- gas-phase dissociative electron attachment e⁻ + Nb(NtBu)Cl → NbCl + NtBu⁻: CCSD(T)//ωB97X-D3(BJ) (remark: not checked against measurements; some of this molecule's thresholds have a large triples correction) thermochemical threshold energy at 0 K 5.44 eV
- gas-phase protolysis MoH2(EtCp)2 + CH3OH → MoH(CH3O)(EtCp)2 + H2: transition-state theory with Eckart tunneling on PBE0-D3(BJ)//ωB97X-D3(BJ) (remark: the same calculation in ωB97M-V missed its lab check on rates) log10 of the rate constant in cm³ molecule⁻¹ s⁻¹ (100 °C, high-pressure limit) -45.0, log10 of the rate constant in cm³ molecule⁻¹ s⁻¹ (200 °C, high-pressure limit) -38.7, log10 of the rate constant in cm³ molecule⁻¹ s⁻¹ (300 °C, high-pressure limit) -34.4, log10 of the rate constant in cm³ molecule⁻¹ s⁻¹ (400 °C, high-pressure limit) -31.4
- clean InP(110), Sn atom (in C6H18N3Sn; bonded to 3 N) of reacted Sn(NMe2)4 (split into C6H18N3Sn (on In) and C2H6N (on P)), surface concentration Γ = 0.68 nm⁻²: r2SCAN+rVV10 (remark: other products may be lower) shortest bond length Sn-N 2.08 Å, longest bond length Sn-N 2.36 Å, height above the adsorbate-free surface's top heavy atom 3.1 Å
- gaseous C2H5F, name: fluoroethane: binary-encounter-Bethe (BEB) theory on G0W0 levels//ωB97X-D3(BJ) (remark: this method missed its lab check) peak total electron-impact ionization cross section 6.69 Å²
- defect complex of N_O and H near the interface of amorphous SiO2 on amorphous InGaZnO4, 6.5 Å into the a-InGaZnO4 from interface 1: HSE06 (remark: one site in one model; a metastable level; the glass itself may hold the carrier; the passivant doesn't stay bonded at the defect; includes a wider rearrangement of the stack; an unsure charge correction; this method missed its lab check) transition level above valence band of amorphous InGaZnO4 (+4/+3) 2.17 eV, transition level above valence band of amorphous InGaZnO4 (+3/+2) 2.38 eV, transition level above valence band of amorphous InGaZnO4 (+2/+1) 2.17 eV
- monoclinic ZrO2 [P21/c], Cl on O's site next to Nb on Zr's site, charge 0, spin 1, on the O site with 3 Zr at a mean 2.09 Å, about C1 symmetry, nucleus: Cl with 1 Nb at 2.36 Å, 2 Zr at 2.44 to 2.62 Å and 3 O at 2.65 to 2.71 Å, part of the defect, 2.36 Å from the atom with the most spin: r2SCAN on HSE06 geometries quadrupole coupling eQVzz/h of ³⁵Cl 10.4 MHz, net spin on the atom (in its Voronoi cell) 0.054 electrons
- surface formed when 3.1 Cl atoms per nm² are added to clean Ge(100) with p(2×2) dimer buckling, recoil ejection of GeCl from the surface, 6.1 eV center-of-mass recoil of GeCl along the outward normal, with its Ge atom 2.03 Å below the highest atom and 3 Ge-Ge bonds to the substrate, cell area 1.28 nm², T = 0 K, one trajectory: r2SCAN molecular dynamics force pulling the GeCl back (at 185.32 fs) 0.56 eV/Å, force pulling the GeCl back (at 238.91 fs) 0.27 eV/Å
- BN [F-43m], vacancy of B next to interstitial H, charge +1, spin 3/2, about C3v symmetry, nucleus: B with 4 N at 1.53 to 1.57 Å, 1.53 Å from the atom with the most spin, mean of 6 alike: HSE06 (remark: a state with opposed spins is lower; not HSE06's ground state; in a test radical the isotropic part was over 25% off the all-electron value) principal ¹¹B hyperfine value (smallest in size) -5.00 MHz, principal ¹¹B hyperfine value (middle in size) -7.78 MHz, principal ¹¹B hyperfine value (largest in size) -8.55 MHz, core-polarization part of the isotropic ¹¹B hyperfine coupling 0.64 MHz
- third saddle point on the path by which the H2F3⁻ anion cleaves the Si–N bond of the silicon nitride model compound Si(NH2)F2-NHSiH3 in water, 3 further explicit waters, etchant at 1 mol/L, associative path; at this point: Si-O forms: ωB97M-V/SMD//B3LYP-D4 Si-N Wiberg bond order (bond to the leaving group) 0.78, intrinsic atomic orbital charge on the central Si 1.93 e, intrinsic atomic orbital charge on the leaving N -1.18 e, Si-O Wiberg bond order (forming bond) 0.09
- gas-phase dissociative ionization e⁻ + PtCp2 → PtCp⁺ + Cp + 2 e⁻: PBE0-D3(BJ)//ωB97X-D3(BJ) (remark: not checked against measurements; a ground state's spin is unsure) thermochemical threshold energy at 0 K 10.50 eV
- polar o-ZrO2 co-doped on the cation sublattice with La (12.5%) and W (6.25%), unstressed, one Zr26La4W2O64 special quasi-random structure, single-domain, long axis labelled 1, positive 3 along the polarization relative to the fluorite parent phase: LDA (remark: not checked against measurements) elastic constant C44 62 GPa, elastic constant C55 62 GPa, elastic constant C66 92 GPa
- amorphous In-Zn oxide (In:Zn = 1:5), Zn atom (bonded to 4 O at 1.93 to 2.01 Å) (the lower in coupling of 2 such), defect-free, quenched sample 4: r2SCAN (remark: such values missed their lab check; a learned potential made the glass) quadrupole coupling C_Q of ⁶⁷Zn -10.7 MHz, field-gradient asymmetry η 0.64
- amorphous Al3O3N, reaction Al-N + H2 → Al-H + H-N of one molecule with one Al-N bond, at one 1.89 Å bond picked as typical, with the attacked Al bonded to 1 O and 3 N, and the leaving N to 4 Al at angles of 82°, 88° and 114° to the bond: transition-state theory on r2SCAN+rVV10 (remark: not checked against measurements; a learned potential made the glass; other bonds change too; the search is unsure in glasses with a metal; rough, as the saddle's unstable mode wasn't resolved; the attacked bond doesn't fully break; no tunnelling or back reaction) log10 of the rate constant in s⁻¹ (once the molecule is beside the bond, 400 °C) 7.6, log10 of the rate per bond in s⁻¹ (in equilibrium with the gas at 1 bar, 400 °C) -15.9, log10 of the rate constant in s⁻¹ (once the molecule is beside the bond, 900 °C) 9.9, log10 of the rate per bond in s⁻¹ (in equilibrium with the gas at 1 bar, 900 °C) -6.4
- fluorinated monoclinic HfO2(-111) surface (18.3 F/nm²), surface Hf atom (bonded to 4 F and O, and to O and C of the adsorbate; 0.2 Å below the adsorbate-free surface's top heavy atom) beside intact adsorbed AlMe2(OiPr), surface concentration Γ = 0.76 nm⁻²: r2SCAN ΔSCF on r2SCAN+rVV10 geometries (remark: its lab check passed, but had no case like this; the surface is metastable, as it has a lower form; a bond of the surface opens; less sure for a transition metal in a compound) initial-state part of the Hf 4f7/2 shift (relative to the substrate's own line) 0.65 eV
- zircon-type hafnium(IV) silicate, Cu-for-Hf substitution, spin state with total moment 2 μB for defect charge -1 and 1 μB for defect charge -2: HSE06 transition level above valence band (-1/-2) 1.55 eV, transition level below conduction band (-1/-2) 5.69 eV
- interstitial Sb in amorphous Ru72B28, seeded in the largest open-volume sites and relaxed, site-averaged: r2SCAN (remark: a learned potential made the glass) Bader charge of Sb (at rest) 0.51 e, Bader volume of Sb (at rest) 16.3 Å³, magnetic moment of Sb (at rest) 0 μB, distance from Sb to its nearest atom (at rest) 2.53 Å
- bare wurtzite ZnO(10-10), ordered monolayer of the carboxylic acid C3H6O2 (R-COOH → RCOO* + H*, R = ethyl, H* on a surface anion): optB88-vdW on rev-vdW-DF2 geometries (remark: not checked against measurements; a small difference, which magnifies errors) reaction energy per added molecule (on going from 2.98 to 3.98 per nm², negative if favourable) -1.7 eV, reaction energy per added molecule (on going from 3.98 to 4.47 per nm², negative if favourable) -1.3 eV
- uncovered, distorted (100) face of TaN in its cubic phase, Cl atom (bonded to Al, and to Ta of the surface) of intact adsorbed AlMe2Cl, surface concentration Γ = 0.65 nm⁻²: r2SCAN on r2SCAN+rVV10 geometries (remark: the thin slab distorts; the surface is metastable, as it has a lower form) Bader charge of Cl (ground state) -0.79 e, Bader charge of Cl (with the core hole, counting its charge) -0.08 e, adsorbate's gain of Bader electrons with the core hole (which overstates the charge transfer) 0.31
- hydrogen interstitial (H_i) in amorphous InGaZnO4, realization no. 5 of the 168-atom cell, electron chemical potential at the CBM, atomic reference ½H2: HISS (remark: a learned potential made the glass; not checked against measurements) formation energy at the most stable site (charge -1, counting only the hydride at -1) 0.06 eV
- bare Co(0001), surface Co atom (bonded to 9 Co, and to O of the adsorbate; 0.1 Å above the adsorbate-free surface's top heavy atom; one of 3 alike) beside the adsorbed product of the step MoO2Cl2 → MoO2Cl* + Cl*, coverage 1.19 per nm²: r2SCAN ΔSCF on r2SCAN+rVV10 geometries (remark: its lab check passed, but had no case like this; its calibration, in a metal, may not carry over; the product may have lower forms; about the mean of a spin-split line) core-level Co 2p3/2 binding energy (from the Fermi level, calibrated to one measured line) 778.32 eV
- C2H5SH adsorbed on bare Au(111), adsorbed as the whole molecule, 0.86 per square nanometre: r2SCAN+rVV10 (remark: the real surface's reconstruction is left out) deformation energy of the surface 0.04 eV, deformation energy of the adsorbate 0.03 eV, interaction energy of the deformed adsorbate and surface -0.97 eV, nonlocal dispersion term of the adsorption energy -0.38 eV
- gaseous ScEtCl2, name: dichloro(ethyl)scandium: G0W0@ωB97X-D3(BJ)//ωB97X-D3(BJ) (remark: not checked against measurements) binding energy of occupied level 13 (counted from the highest, with levels of like energy grouped) 39.5 eV
- amorphous SiO2 with 4.1 OH per nm², band of the bend of OH bonded to Si (mixed with the antisymmetric Si-O stretch of O bonded to two Si; the higher in wavenumber of 2 such; one mode per cell) at the reacting site before the step O-H* + O-SiH3* → (O)2SiH2* + H2 (earlier: SiH3(NiPr2) binds at O-H and loses NiPr2 as HNiPr2), 1.5 nm² cell: PBEsol (remark: not checked against measurements; one small patch, and a learned potential made the glass; rough, from few k-points) infrared intensity (per cell, summed over both in-plane directions) 170 km/mol
- dissociation of adsorbed H2 into 2 H adatoms on Rh(111) with NH preadsorbed at 7.9 nm⁻², simulation cell of 1.01 nm² in the surface plane: rev-vdW-DF2 (remark: this method missed its lab check on clean surfaces' barriers; the layer rearranges into a higher form than its reference, and a lower one may exist) activation barrier from the adsorbed reactant 0.34 eV, reverse activation barrier from the separately adsorbed products 0.38 eV, energy of the transition state relative to the gas-phase reactant 0.24 eV
- TaI5 adsorbed on Al-terminated Al3Ta(110) precovered with 17.2 Al per nm², 1.4 nm² cell: RPBE//rev-vdW-DF2 (remark: the same calculation in rev-vdW-DF2 missed its lab check on clean surfaces; the surface itself rearranges; an adsorbed state may be short-lived) change in adsorption energy from the clean surface (positive if weaker) 0.65 eV
- first intermediate in the aqueous cleavage of the Ge-Si bond of Ge(OH)2-Si on an edge of a ten-atom cage cut from silicon and capped with H, as on a (100) face, with Si elsewhere (a cluster model of SiGe) by F⁻, 3 further explicit waters, etchant at 1 mol/L, associative path; at this point: adduct: ωB97M-V/SMD//B3LYP-D4 Ge-Si Wiberg bond order (bond to the leaving group) 0.92, intrinsic atomic orbital charge on the central Ge 0.93 e, intrinsic atomic orbital charge on the leaving Si 0.04 e, Ge-F Wiberg bond order (new bond) 0.27
- the reaction Sc(Me-amd)Cp2* → Sc(cyclo[CCHCHCHCH])(Me-amd)(Cp)* + H* on Sc/Si-terminated ScSi(010) (axes c < a < b), Me-amd: N,N'-dimethylacetamidinate: RPBE//rev-vdW-DF2 energy of the transition state relative to the gas-phase reactant 1.01 eV
- Ge on Si's site near the interface of HfO2/SiO2 on Si(001), 1.2 Å into the amorphous SiO2 from interface 2, the first interface of SiO2 with HfO2, at a site bonded to 4 O: HSE06 (remark: one site in one model) net spin moment (charge state -2) 0.00 μB, length of the Ge atom's shortest bond, to O (charge state -2) 1.816 Å, intrinsic atomic orbital (IAO) charge of the Ge atom (charge state -2) 0.90 e
- the reaction Ti(N(CH3)2)2Cl2* → Ti(CH3NCH2)(N(CH3)2)Cl2* + H* on Si-terminated C54-TiSi2(111) precovered with 17.6 Ti per nm², 1.36 nm² cell: rev-vdW-DF2 (remark: this method missed its lab check on clean surfaces' barriers; the program warned about an electronic state; an adsorbed state may be short-lived; it may split as it lands) activation barrier from the adsorbed reactant 0.42 eV
- SiH2I adsorbed on Ni/Si-terminated NiSi(111) precovered with 1.3 iPr-amd per nm², 1.54 nm² cell, iPr-amd: N,N'-diisopropylacetamidinate: r2SCAN+rVV10//rev-vdW-DF2 (remark: the same calculation in rev-vdW-DF2 missed its lab check on clean surfaces) formation energy (against SiH4(g), HI(g) and H2(g)) -1.82 eV
- SiO2/Si(001) structure after nitridation, Si atom (bonded to 1 Cl at 2.06 Å and 3 Si at 2.34 to 2.39 Å; bonded to the added Cl; 1.4 Å into the Si from the interface) at a Si dangling bond (backed by three Si) with added Cl (charge 0; 0.4 Å into the Si from the interface) in a stack: PBEsol ΔSCF on HSE06 geometries (remark: atoms' shifts narrowly missed their lab check; one small model of the interface; the frozen core made Si's shifts 12% too large in test molecules) core-level Si 2p binding-energy shift (relative to the same atom without the defect) 0.68 eV, initial-state part of the Si 2p shift (relative to the same atom without the defect) 0.71 eV, final-state (screening) part of the Si 2p shift (relative to the same atom without the defect) -0.03 eV
- wurtzite gallium mononitride, N–B complex (N_i–B_Ga), charge +2, Cs symmetry, local vibrational mode: the 10th highest of 11, in a phonon gap: r2SCAN (remark: its lab check passed, but had no case like this) isotope shift of the harmonic wavenumber (¹⁰B in place of ¹¹B at the defect's B) 4.0 cm-1, isotope shift of the harmonic wavenumber (¹⁵N in place of ¹⁴N at an N 1.46 Å from the defect's B) -8.2 cm-1